Calculated properties

KYHf2N4 (space group R-3m, no. 166) (temperature: 300) was studied in Boltzmann equation in PET-MAD, on a structure that the potential relaxed and DFT didn't, where its mean lattice thermal conductivity at 300 K by the Boltzmann equation in a learned potential equals 10.21 W/(m K), its lattice thermal conductivity in its best direction at 300 K by the Boltzmann equation in a learned potential equals 13.74 W/(m K), its lattice thermal conductivity in its worst direction at 300 K by the Boltzmann equation in a learned potential equals 3.15 W/(m K), its ratio of the best direction's lattice thermal conductivity to the worst's at 300 K by the Boltzmann equation in a learned potential equals 4.36, its mean lattice thermal conductivity with one isotope of each element at 300 K by the Boltzmann equation in a learned potential equals 10.38 W/(m K) and its mean width of the phonons, as a share of their frequency, at 300 K by the Boltzmann equation in a learned potential equals 1.46 %. Within Boltzmann equation in PET-MAD, on a structure that the potential relaxed and DFT didn't, GaPON2 (space group Cc) (temperature: 300) is found to have a mean lattice thermal conductivity at 300 K by the Boltzmann equation in a learned potential of 19.40 W/(m K), a lattice thermal conductivity in its best direction at 300 K by the Boltzmann equation in a learned potential of 22.14 W/(m K), a lattice thermal conductivity in its worst direction at 300 K by the Boltzmann equation in a learned potential of 17.15 W/(m K), a ratio of the best direction's lattice thermal conductivity to the worst's at 300 K by the Boltzmann equation in a learned potential of 1.29, a mean lattice thermal conductivity with one isotope of each element at 300 K by the Boltzmann equation in a learned potential of 19.54 W/(m K) and a mean width of the phonons, as a share of their frequency, at 300 K by the Boltzmann equation in a learned potential of 0.94 %. Within Boltzmann equation in PET-MAD, on a structure that the potential relaxed and DFT didn't, PdGe2O6 (space group P42/mnm, no. 136) (temperature: 300) is found to have a mean lattice thermal conductivity at 300 K by the Boltzmann equation in a learned potential of 31.52 W/(m K), a lattice thermal conductivity in its best direction at 300 K by the Boltzmann equation in a learned potential of 37.93 W/(m K), a lattice thermal conductivity in its worst direction at 300 K by the Boltzmann equation in a learned potential of 28.32 W/(m K), a ratio of the best direction's lattice thermal conductivity to the worst's at 300 K by the Boltzmann equation in a learned potential of 1.34, a mean lattice thermal conductivity with one isotope of each element at 300 K by the Boltzmann equation in a learned potential of 33.37 W/(m K) and a mean width of the phonons, as a share of their frequency, at 300 K by the Boltzmann equation in a learned potential of 0.80 %. SrPbMnUO6 (space group Pc) (temperature: 300) was studied in Boltzmann equation in PET-OMat, on a structure that the potential relaxed and DFT didn't, where its mean lattice thermal conductivity at 300 K by the Boltzmann equation in a learned potential equals 1.03 W/(m K), its lattice thermal conductivity in its best direction at 300 K by the Boltzmann equation in a learned potential equals 1.07 W/(m K), its lattice thermal conductivity in its worst direction at 300 K by the Boltzmann equation in a learned potential equals 0.96 W/(m K), its ratio of the best direction's lattice thermal conductivity to the worst's at 300 K by the Boltzmann equation in a learned potential equals 1.12, its mean lattice thermal conductivity with one isotope of each element at 300 K by the Boltzmann equation in a learned potential equals 1.03 W/(m K) and its mean width of the phonons, as a share of their frequency, at 300 K by the Boltzmann equation in a learned potential equals 7.22 %.